| formula | space group | case | method | remark | result |
|---|---|---|---|---|---|
| CaCuNiP₂ | I-4m2 | - | PBEsol+DMFT | - | largest lasting moment of a d shell in the paramagnet 0.055 μB; largest instantaneous moment of a d shell 0.936 μB; mass enhancement of the quasiparticles 1.145 |
| CuAu-I-type MnPd | - | uniaxial [001] strain of +3% | PBEsol+DMFT | - | largest lasting moment of a d shell in the paramagnet 3.961 μB; largest instantaneous moment of a d shell 4.045 μB |
| Co2VSi3 | P-4m2 | - | PBEsol+DMFT | - | largest lasting moment of a d shell in the paramagnet 0.245 μB; largest instantaneous moment of a d shell 1.848 μB; mass enhancement of the quasiparticles 1.226 |
| Ba₂NbS₂Se₂ | I4/mmm | - | PBEsol+DMFT | - | largest lasting moment of a d shell in the paramagnet 0.430 μB; largest instantaneous moment of a d shell 1.726 μB; mass enhancement of the quasiparticles 1.305 |
| Mn₅HgS₂Te₄ | P3m1 | - | PBEsol+DMFT | not the ground state | largest lasting moment of a d shell in the paramagnet 4.846 μB; largest instantaneous moment of a d shell 4.862 μB |
| RuPtO₄ | Cmmm | external pressure of 6 GPa | PBEsol+DMFT | - | largest lasting moment of a d shell in the paramagnet 1.208 μB; largest instantaneous moment of a d shell 1.815 μB |
| Tl₃NbSe₄ | I-43m | - | PBEsol+DMFT | - | largest lasting moment of a d shell in the paramagnet 0.000 μB; largest instantaneous moment of a d shell 1.677 μB |
| Co2N | Pnnm | +1.8% shear strain between [010] and [100] | PBEsol+DMFT | - | largest lasting moment of a d shell in the paramagnet 0.351 μB; largest instantaneous moment of a d shell 1.576 μB; mass enhancement of the quasiparticles 1.655 |